With PET-OMAD-S (machine-learned potential), we obtain for trigonal Ga4NP2As (P3m1) (P3m1 order with 10% unlike pairs) an energy difference ΔE with respect to the P3m1 arrangement having 20% dissimilar-atom pairs of -2.768 meV per atom.
With PET-MAD-S 1.6 (machine-learned potential), we obtain for Pb2SnSiAs4 (I-42m) a lowest zone-centre optic mode frequency (negative when imaginary) of 31.73 cm⁻¹.
With r2SCAN+D3(BJ), we obtain for rhombohedral FeCl2F6 (R-3) (at 3 GPa) a ΔV/V of -9.745 %.
With PBEsol+DMFT, we obtain for Mn5Pt3 (P4/mmm) a maximum long-time d-shell magnetic moment in the paramagnetic phase of 3.537 Bohr magnetons and a largest instantaneous d-shell magnetic moment of 3.705 Bohr magnetons.
Calculations on triclinic KPH (P1) with DFT (r2SCAN) (remark: doubtful: this method may have relaxed the cell to another structure than the given one) yield a calculated minimum direct energy gap of 2.309 eV.
Calculations on hexagonal K2Cu (P6/mmm) with PET-OMAD-S (machine-learned potential) yield an elastic constant C44 of 9.38 GPa and a Voigt-Reuss-Hill Poisson ratio ν_VRH of 0.353.
Calculations on tetragonal CoCu3 (P4/nmm) with DFT (LDA) (remark: doubtful) yield a largest local spin magnetic moment μ_spin of 1.392 Bohr magnetons.
With hybrid DFT (HSE06), we obtain for VRe (Pm-3m) a density of states within about 0.2 eV of the Fermi energy of 0.300 states/eV per atom and an avg. Fermi velocity v_F of 4.603 10⁵ m/s.
With hybrid DFT (HSE06), we obtain for monoclinic Sr3CuTiO6 (C2/c) a largest local spin magnetic moment μ_spin of 0.659 Bohr magnetons.
With hybrid DFT (HSE06), we obtain for cubic Ti6IrBi (Pm-3) (at 6 GPa) a calculated band gap of 0.00 eV.
Calculations on AuCu5 (Pmmn) (+1.5% uniaxial strain along [001]) with DFT-PBEsol yield a density of states within about 0.4 eV of the Fermi energy of 0.299 states/eV per atom, an E(ε) − E(0) of 1.193 meV per atom and a uniaxial stress (tension positive) of 2.135 GPa.
With MACE-MPA-0 (machine-learned potential), we obtain for γ-TaNO (+1.6% biaxial strain in the (100) plane, other dimensions held) an E(ε) − E(0) of 10.08 meV per atom and a ⟨σ_∥⟩ (tension positive) of 7.077 GPa.
With HSE06@PBE, we obtain for cubic K2TeCl6 (on the lattice of Rb2TeCl6) a calculated band gap of 3.29 eV.
Calculations on Ge6Se5Te (C2/m) with DFT (r2SCAN) yield a unit-cell edge length a of 13.29 angstrom, a lattice parameter b of 4.036 angstrom, a c-axis length of 11.54 angstrom, a density of 5.657 g cm⁻³, an average distance from each atom to its closest neighbor of 2.663 angstrom and an angle β between the conventional lattice vectors a and c of 114.7 °.
With DFT (r2SCAN), we obtain for tetragonal MnRu4Pb3 (I4/mmm) (+1.6% biaxial strain in the (001) plane) a relative change in the (001) interplanar spacing of -1.302 %.
With DFT (r2SCAN), we obtain for cubic Lu6Bi2O (Fm-3m) a V/N of 23.7 Å^3/atom.
Calculations on hexagonal CeAuGe (P63mc) (-2.4% biaxial strain in the (11-20) plane) with DFT (LDA) (remark: doubtful: the average over energy may be far from the value at the Fermi level itself, and can even change the other way) yield a density of states within about 0.2 eV of the Fermi energy of 3.223 states/eV per atom.
Calculations on trigonal NaBaLaBr6 (P3) with MACE-MPA-0 (machine-learned potential) yield a bulk modulus B_0 of 28 GPa.
Calculations on tetragonal CaIrFeGe2 (I-4m2) with MS-B86bl (remark: doubtful) yield a heat of formation of -0.48 eV/atom.
Calculations on monoclinic NbW2Mo8 (C2/m) (-2.4% biaxial strain in the (010) plane) with DFT (r2SCAN) yield a density of states within about 0.4 eV of the Fermi energy of 0.506 states/eV per atom, an E(ε) − E(0) of 32.91 meV per atom and a ⟨σ_∥⟩ (tension positive) of -14.16 GPa.
Calculations on moissanite-6H (SiC) (+5.4% shear strain between [11-20] and [1-100]) with TM yield a directional harmonic mean hole mass ⟨1/m_h*⟩⁻¹ of 0.646 m₀, an E(ε) − E(0) of 17.80 meV per atom and a shear stress component of 10.30 GPa. Experiment gives unstrained SiC (6H, P63mc) a hole mass of 1 m_e.
With DFT (r2SCAN), we obtain for orthorhombic Hf3SiO (Cmcm) (+4.5% shear strain between [100] and [010]) a density of states within about 0.2 eV of the Fermi energy of 0.263 states/eV per atom, an E(ε) − E(0) of 12.51 meV per atom and a shear stress component of 5.687 GPa.
Calculations on rhombohedral Sc2FeVO6 (R3) (-2.4% biaxial strain in the (0001) plane) with rMS-RPBEl yield a density of states within about 0.2 eV of the Fermi energy of 0.653 states/eV per atom, a spin polarization near the Fermi level of -5.05 % and a largest local spin magnetic moment μ_spin of 3.932 Bohr magnetons.
With DFT (r2SCAN), we obtain for tetragonal FeCo8 (I4/mmm) (remark: doubtful: it includes the strain energy of another functional's geometry) a heat of formation of -0.02 eV/atom.